Simulation summary

NiAl (nickel monoaluminide) (Pm-3m, no. 221), W randomly substituted for Al, Al-site fraction 12%, overall site fraction 6.1/100; r²SCAN on PBEsol geometries; DOS at E$_{F}$: 0.45 states/(eV atom)
the reaction SiH3Br* → SiH2Br* + H* on Mo/Si-terminated tetragonal MoSi2(110); RPBE//rev-vdW-DF2 (remark: it probably has a faster way to split; the saddle is mainly another motion than the bond's breaking; further bonds break past the saddle); barrier height from the adsorbed reactant to the transition state: 0.55 eV; transition-state energy relative to the gas-phase reactant: -0.32 eV
the aqueous conversion of [Ba(C6H5O7)(OH)(H2O)6]²⁻ (distorted bicapped square antiprismatic, singlet, ligand bound by 1 alcohol OH and 2 carboxyl O, protonated at coordinated alcohol O) to [Ba(C6H5O7)(OH)(H2O)5]²⁻ (dodecahedral, singlet, ligand bound by 2 carboxyl O, protonated at alcohol O), balanced by liquid water; ligand, in any protonation state: citrate; ωB97M-V/SMD//B3LYP-D4 with no outer waters (remark: not checked against measurements); standard Gibbs energy difference (products − reactants) at 25 °C: 4.7 kJ/mol
4H-SiC (P63mc), Al on Si's site next to F on C's site, 4H polytype, charge +2, on the C site with 4 Si at 1.89 Å and the Si site with 4 C at 1.89 to 1.90 Å, atom: C with 3 Si at 1.85 to 1.88 Å and 1 Al at 1.93 Å, 1.9 Å from the defect; r2SCAN; QTAIM atomic charge of C in the ground state: -2.78 e; change in C Bader charge relative to the perfect crystal: -0.05 e
Si-for-C substitution in the near-interface region of the SiO$_{2}$/4H-SiC(11-20) stack, 0.5 Å inside the 4H-SiC as measured from interface 1, site with 4 bonds to Si; HSE06 (remark: one site in one model; a metastable level; includes a wider rearrangement of the stack; involves a charge that breaks a bond of the interface's own; this method missed its lab check; includes rebonding); vertical transition level for charge -1 to 0 above the VBM of 4H-SiC: 1.64 eV; relaxation energy after the vertical transition from charge -1 to 0: 1.39 eV; configuration-coordinate difference ΔQ between the 0 and -1 charge states: 13.5 amu^½ Å
MoO$_{2}$Cl$_{2}$(ads) → MoOCl$_{2}$(ads) + O(ads) on Mo(321) at a CO precoverage of 7.2 nm⁻², simulation cell of 1.11 nm² in the surface plane; harmonic transition-state theory on rev-vdW-DF2 (remark: this method missed its lab check on clean surfaces' barriers; the layer rearranges into a higher form than its reference, and a lower one may exist; it may split as it lands; may be too fast, as any rise to the separated fragments isn't counted); base-10 logarithm of the forward reaction rate constant in s⁻¹ at 200 °C: 8.2; base-10 logarithm of the forward reaction rate constant in s⁻¹ at 300 °C: 9.0; base-10 logarithm of the forward reaction rate constant in s⁻¹ at 400 °C: 9.6
the reaction CH3CH(CH3)N* → CH3C(CH3)N* + H* on Al/Cu-terminated η2-CuAl(001) (axes b < c < a); harmonic transition-state theory on r²SCAN+rVV10//rev-vdW-DF2 (remark: the same calculation in rev-vdW-DF2 missed its lab check on barriers); base-10 logarithm of the forward reaction rate constant in s⁻¹ at 200 °C: 10.7; base-10 logarithm of the forward reaction rate constant in s⁻¹ at 300 °C: 11.0; base-10 logarithm of the forward reaction rate constant in s⁻¹ at 400 °C: 11.3; log10 of the backward rate constant in site⁻¹ s⁻¹ at 300 °C and unit coverages: 8.6
reaction Ru(C6H6)(chd)* → Ru(cyclo[CH2CHCHCHCHCH])(C6H6)* + H* on Ru(10-15) precovered with 5.9 NH per nm², 1.69 nm² cell, chd: 1,3-cyclohexadiene; optB88-vdW//rev-vdW-DF2 (remark: the same calculation in rev-vdW-DF2 missed its lab check on clean surfaces' barriers; the barrier may be far too high, as the path may not begin at the reactant's lowest pose; the layer rearranges into a higher form than its reference, and a lower one may exist; the search may have missed a lower arrangement of the layer; DFT didn't follow the whole path); transition-state energy relative to the gas-phase reactant: -1.04 eV
amorphous In-Zn-O with In:Zn = 2:1, O atom (bonded to 4 In; 2.92 Å from the defect) at an O vacancy holding two H (charge +2; as one H on metal and a hydroxyl; the missing O was bonded to 2 In and 2 Zn; nearest metals Zn at 2.2 Å, In at 2.2 Å, Zn at 2.3 Å, In at 2.6 Å and In at 2.9 Å); LAK on r²SCAN geometries (remark: such values missed their lab check; a learned potential made the glass; includes a lasting rearrangement of the glass); nuclear quadrupole coupling constant C_Q of ¹⁷O: 1.98 MHz
WF6 adsorbed on hydroxylated MgO(111), with 13.1 bridging OH per nm², coverage 1.09 per nm², intact; RPBE-D3//r²SCAN+rVV10 (remark: not checked against measurements; at best metastable, as a reacted form is lower in r2SCAN+rVV10; a bond of the surface opens); adsorption energy E$_{ads}$ (negative = exothermic): -1.52 eV
germanium at the Σ5 (210)[001] symmetric tilt grain boundary in fcc iridium, area per solute atom of 0.83 nm²; r2SCAN (remark: this method missed its lab check); segregation energy at the most stable site, relative to a substitutional site in bulk Ir (negative = favorable segregation): -1.25 eV
vapor-phase oxidative addition (OA) step Pt(CH$_{2}$CHCH$_{2}$)$_{2}$ + CH$_{3}$CH$_{2}$I → Pt(CH$_{2}$CHCH$_{2}$)$_{2}$(C$_{2}$H$_{5}$)I; PBE0-D3(BJ)//ωB97X-D3(BJ) (remark: the same calculation in ωB97M-V missed its lab check on transition metals' reaction enthalpies); Δ$_{r}$H(298 K): -13.2 kJ/mol
β-silicon nitride, complex of substitutional Ge on the Si site and substitutional Hf on the Si site, spin-polarized, total moment 0 μB at charge state 0 and 1 μB at charge state -1; r2SCAN (remark: one charge is never the lowest (negative U); the pair isn't bound at some charges; such energies were too low in their lab check); vertical emission energy for radiative electron capture at charge state 0: 0.09 eV; vertical absorption energy for exciting an electron from the defect at charge -1 to the conduction band: 2.08 eV; vertical transition energy for radiative hole capture, initial charge state -1: 2.91 eV; E$_{opt}$ (vertical), hole photoionization to the valence band from charge 0: 4.90 eV
amorphous InGaZnO_x (In/Ga/Zn molar ratio 3/2/1), O atom (bonded to 1 Ga and 2 Zn at 1.80 to 1.95 Å), pristine structure from quench run 6; LAK on r²SCAN geometries (remark: such values missed their lab check; a learned potential made the glass; the sign means little, as η is near 1); nuclear quadrupole coupling constant C_Q of ¹⁷O: -3.94 MHz
monoclinic HfO2 (P21/c), interstitial H next to interstitial O, net spin 1 μB at charge 0 and 0 μB at charge -1; DD-r²SCAN (remark: one charge is never the lowest (negative U)); configuration-coordinate difference ΔQ between the q = 0 and q = -1 equilibrium geometries: 3.60 amu^½ Å; maximum displacement of any atom between the q = 0 and q = -1 geometries: 0.20 Å
amorphous In-Zn-O with In:Zn = 1:5, O atom (bonded to 1 In and 3 Zn; 3.42 Å from the defect) at an O vacancy (charge +2; the missing O was bonded to 1 In and 3 Zn; nearest metals Zn at 2.0 Å, Zn at 2.2 Å, Zn at 2.5 Å, In at 2.6 Å and In at 3.3 Å); r2SCAN (remark: such values missed their lab check; a learned potential made the glass); nuclear quadrupole coupling constant C_Q of ¹⁷O: 2.82 MHz; asymmetry η$_{Q}$ of the quadrupole coupling tensor: 0.22